DFT results

## SiH3CH3 on Ni/Si-terminated NiSi(111) with 1.3 iPr-amd nm⁻² preadsorbed, 1.54 nm² cell, iPr-amd: N,N'-diisopropylacetamidinate
optB88-vdW//rev-vdW-DF2 results
remark: the same calculation in rev-vdW-DF2 missed its lab check on clean surfaces; an adsorbed state may be short-lived
E_ad (negative = bound): -0.58 eV

## Ta solute atom at the Σ3 (112) symmetric tilt grain boundary about [1-10] in fcc Ir, segregation site: most open Ir, boundary area per solute atom = 0.72 nm²
r2SCAN meta-GGA results
remark: this method missed its lab check
energy of the segregated solute minus that of the solute on a substitutional site in bulk Ir: 0.23 eV

## 2H-decorated Si vacancy near the HfO2/Si(001) interface, d = 3.1 Å into Si, interface 1: upper Si(001)/HfO2
HISS results
remark: one site in one model; the same calculation in HSE06 missed its lab check
thermodynamic transition level ε(0/-1) relative to the Si valence band maximum: 1.30 eV

## non-crystalline In–Ga–Zn oxide with [In]:[Ga]:[Zn] = 1:3:2, O atom (neighbours Ga at 1.83 Å (which has 4 O), Ga at 1.85 Å (4 O), Zn at 1.96 Å (4 O)), defect-free, melt-quenched sample 7, broadened by 1 eV, energy scale aligned to the experimental peak of ZnO
r²SCAN with half a core hole results
remark: such values missed their lab check; a learned potential made the glass
O K-edge XANES onset energy at σ = 0.25 Mb: 532.96 eV
center of mass of the O K-edge XAS spectrum between 528 and 548 eV: 539.23 eV
O K-edge XAS peak position (1st of 2 peaks): 536.1 eV
photon energy of O K-edge absorption peak 2 of 2: 538.3 eV

## reaction Al(Me-amd)(CH3)2* → Al(CH3)2* + Me-amd* on Al/Cu-terminated θ-CuAl2(101), Me-amd: N,N'-dimethylacetamidinate
harmonic transition-state theory on optB88-vdW//rev-vdW-DF2 results
remark: the same calculation in rev-vdW-DF2 missed its lab check on barriers
log10 k_f(200 °C) in s⁻¹: 11.2
log10 k_f(300 °C) in s⁻¹: 11.5
log10 k_f(400 °C) in s⁻¹: 11.7
log10 of the reverse rate coefficient in s⁻¹ per surface site at 300 °C, for unit coverages of the reacting species: 12.0
log₁₀ of the surface reaction probability per collision from the gas phase at 300 °C: 0.0

## monoclinic HfO2, Sn–Ca complex (Sn_Hf–Ca_Hf), charge -1, spin 1/2, about C1 symmetry, nucleus: O with 3 Hf at 2.05 to 2.13 Å, 4.93 Å from the atom with the most spin
HSE06 hybrid DFT results
remark: this charge is never the stable one
oxygen-17 hyperfine interaction tensor eigenvalue closest to zero: -0.15 MHz
¹⁷O principal hyperfine coupling constant (middle by magnitude): -0.25 MHz
oxygen-17 hyperfine interaction tensor eigenvalue farthest from zero: -8.95 MHz
core contribution to the ¹⁷O Fermi contact term: 2.27 MHz

## zinc-blende GaP (F-43m), Zr on Ga's site, charge +1
r2SCAN meta-GGA results
remark: such values missed their lab check, which had only other elements; one k-point can split like atoms by about 0.3 eV
initial-state P 2p BE shift vs. the perfect crystal (avg. of 4 atoms, 2.5 Å from defect center): 0.08 eV
initial-state Ga 2p BE shift vs. the perfect crystal (avg. of 12 atoms, 3.9 Å from defect center): 0.35 eV
defect-induced change in the 2p binding energy of one phosphorus atom 4.5 Å from the center of the defect (initial-state model, relative to the perfect crystal): 0.29 eV

## hydroxylated m-ZrO2(-111) (4.5 bridging OH nm⁻²), reaction O-AlMe(OiPr)* + H2O → O-Al(OH)(OiPr)* + CH4 (co-reactant's ligand exchange; following O-H* + AlMe2(OiPr) → O-AlMe(OiPr)* + CH4; the grafted Al is bonded to two O of the surface), simulation cell of area 1.33 nm²
r²SCAN+rVV10 results
remark: includes a rearrangement of the surface
ZPE correction to E_ads (before reaction): 0.10 eV

## zinc-blende GaAs (F-43m), Ga on As's site next to Ga on As's site, charge +1, spin 1/2, about Cs symmetry
DD-PBE0 on HSE06 geometries results
remark: the ground state is unsure
total arsenic spin population: 0.43 electrons
total gallium spin population: 0.57 electrons

## aqueous conversion of [WCl2(OH)3(H2O)]⁻ (octahedral, triplet) to [WCl2(OH)3]⁻ (trigonal bipyramidal, triplet), H₂O(l) used to balance the equation
r²SCAN-D4/SMD//B3LYP-D4 with no outer waters results
remark: not checked against measurements
standard Gibbs energy change at 25 °C: -2.5 kJ/mol

## rhombohedral Bi2Te3 (R-3m), N on Te's site, on the 6c site with 3 Bi + 2 Te neighbours at a mean 3.36 Å
HSE06 hybrid DFT results
d_min(N–Bi), q = -1: 2.23 Å
nitrogen displacement from the lattice site in the -1 charge state: 0.97 Å

## hexagonal Ru (P6_3/mmc), Ti-S complex formed by replacing two Ru atoms with one Ti and one S, 96-site supercell, pair separation 2.67 Å, lattice-site separation 2.65 Å, 2 common host neighbors
r2SCAN meta-GGA results
change in total relaxation volume on association of the two defects: 0.1 Å³
maximum displacement d_max of the host atoms: 0.07 Å
q_Bader(Ti): 1.43 e
shortest Ti-Ru interatomic distance: 2.66 Å
distance of the titanium atom from its nominal lattice position: 0.06 Å
q_Bader(S): -0.61 e

## clean Ge(001)-2×1, reaction SbH3(g) → SbH2* + H* (dissociative adsorption) at the two atoms of one dimer (bare Ge and bare Ge), 2.56 nm² cell
RPBE//r²SCAN+rVV10 results
remark: not checked against measurements
adsorption energy before reaction (negative if bound): -0.19 eV
reaction energy from separated reactants to product: -1.16 eV

## tetragonal SrTiO3 (I4/mcm), Co on Ti's site, charge 0, spin 1/2, about C1 symmetry, nucleus: O with 1 Co at 1.83 Å, 1 Ti at 2.13 Å and 4 Sr at 2.63 to 2.79 Å, 1.83 Å from the atom with the most spin
r²SCAN on HSE06 geometries results
remark: some of the distortion may be the host's own
electric quadrupole interaction constant eQV_zz/h of O-17: -7.23 MHz
net unpaired spin inside the atomic Voronoi polyhedron: 0.082 electrons

## non-crystalline In-Ga oxide of metal composition In:Ga = 1:2, Ga atom (bonded to 4 O; 3.09 Å from the defect) at an O vacancy with one H 2.3 Å away (charge -1; as H on metal; the missing O was bonded to 1 In and 3 Ga; the metals nearest to the vacant site are Ga at 1.6 Å, Ga at 1.7 Å, Ga at 2.3 Å, In at 2.7 Å and Ga at 3.3 Å)
r2SCAN meta-GGA results
remark: not checked against measurements; a learned potential made the glass; metals trap two of the electrons, and in HSE06 such forms are almost never as stable as charge +1; without the cell's charged background, about 0.2 eV higher per unit of positive charge; with the core hole its sign may differ
Ga 1s BE shift (initial state only) vs. mean Ga BE of the defect-free film: 0.25 eV
Ga 1s binding energy shift in the initial-state approximation, relative to the same atom without the defect: -0.26 eV

## hexagonal La2O3 (P-3m1), vacancy–Hf complex (V_La–Hf_La), charge +1, spin 1/2, about C1 symmetry, nucleus: La with 7 O at 2.28 to 2.80 Å, 4.0 Å from the atom with the most spin
HSE06 hybrid DFT results
remark: a lower, rearranged state exists; the isotropic part lacks core polarization
smallest-magnitude principal value of the ¹³⁹La hyperfine tensor: -1.78 MHz
middle eigenvalue of the ¹³⁹La hyperfine interaction tensor (ordered by absolute value): -4.34 MHz
eigenvalue of the ¹³⁹La hyperfine interaction tensor with the largest absolute value: -4.70 MHz

## amorphous In-Zn oxide (In:Zn = 5:1), Zn atom (neighbours O at 1.93, 1.98, 1.98 and 2.11 Å; nearest metal Zn at 3.15 Å; 4.17 Å from the defect) at interstitial H (charge 0; as H on metal; nearest metals Zn at 1.8 Å, In at 2.2 Å, In at 2.8 Å, In at 3.0 Å and Zn at 3.1 Å)
LAK on r²SCAN geometries results
remark: a learned potential made the glass; the structure isn't a minimum in HSE06; this form is never the stable one in HSE06
s contribution to the local spin moment in the PAW sphere: -0.003 electrons
atomic p spin population (PAW sphere): 0.004 electrons
local d spin magnetization in the PAW sphere: 0.024 electrons

## HfSiO4 (I41/amd), Ti on Hf's site, net spin 1 μB at charge -1 and 2 μB at charge -2
HSE06 + one-dimensional multiphonon theory results
remark: the carrier changes its orbital on the way; from an extrapolated curve; the repulsion is overstated; such values missed their lab check badly, and real capture can be far faster
electron capture cross section by direct multiphonon emission at room temperature for the defect in charge state -1: 8.8e-20 cm²
electron capture cross section by direct multiphonon emission at 150 K for the defect in charge state -1: 5.1e-21 cm²
electron capture cross section by direct multiphonon emission at 450 K for the defect in charge state -1: 3.2e-19 cm²
C_n (300 K, direct multiphonon capture, defect charge q = -1 before capture): 4.1e-13 cm³/s
E_a of the electron capture cross section around 300 K, defect initially in charge state -1: 0.09 eV

## non-crystalline In–Ga–Zn oxide with [In]:[Ga]:[Zn] = 1:1:4, O atom (neighbours Zn at 1.89 Å (which has 3 O), Zn at 1.99 Å (4 O), In at 2.22 Å (4 O), In at 2.35 Å (6 O); 2.11 Å from the defect) at an O vacancy with one H 3.6 Å away (charge 0; as H on metal; the missing O was bonded to 2 In and 2 Zn; the metals nearest to the vacant site are In at 1.9 Å, In at 2.2 Å, Zn at 2.3 Å, Zn at 2.5 Å and In at 3.5 Å)
HSE06 on r²SCAN geometries results
remark: not checked against measurements; a learned potential made the glass; it may ionize in a larger cell; this form is never the stable one in HSE06
¹⁷O isotropic hyperfine coupling constant: -42.5 MHz
¹⁷O HFC tensor principal value of least magnitude: -30.3 MHz
principal ¹⁷O hyperfine coupling constant of intermediate magnitude: -30.6 MHz
¹⁷O HFC tensor principal value of greatest magnitude: -66.6 MHz

## HfZrO4 (Pc), La on Zr's site next to Ti on Hf's site, polar orthorhombic phase, Hf and Zr in alternate (001) planes, charge 0, spin 1/2, about C1 symmetry, nucleus: O with 2 Zr at 2.05 to 2.18 Å and 1 Hf at 2.11 Å, 2.62 Å from the atom with the most spin
r²SCAN on HSE06 geometries results
remark: a lower, rearranged state exists
net unpaired spin inside the atomic Voronoi polyhedron: 0.057 electrons

## Si, substitutional Pt
HSE06 hybrid DFT results
remark: not converged with the cell's size; unreliable, as a larger cell changes the relaxation energy greatly
relaxation energy for electron capture in charge state +1: 0.23 eV

## Bi adatom on Mo(100)
DFT (PBEsol) results
remark: the same calculation in r2SCAN+rVV10 missed its lab check on metal adatoms
adatom adsorption energy, E_ads = E(slab+atom) − E(slab) − E(atom): -5.126 eV

## amorphous In-Ga-Zn oxide (In:Ga:Zn = 10:1:1), O atom (bonded to 3 In and 1 Zn; 3.85 Å from the defect) at interstitial H (charge -1; as a hydroxyl; nearest metals Zn at 2.5 Å, In at 2.6 Å, In at 2.8 Å, In at 2.9 Å and In at 3.3 Å)
HSE06 on r²SCAN geometries results
remark: such values missed their lab check; a learned potential made the glass; it may ionize in a larger cell; metals trap two of the electrons, and in HSE06 such forms are almost never as stable as charge +1
C_Q(¹⁷O): 4.45 MHz

## IrSi (Pnma), Bi on Si's site, rich limits set by the pure elements or spontaneous vacancies, ignoring other compounds
optB86b-vdW on r²SCAN geometries results
remark: not checked against measurements
heat of solution of bulk bismuth at the Ir-rich limit: 1.39 eV
heat of solution of bulk bismuth at the Si-rich limit: 2.68 eV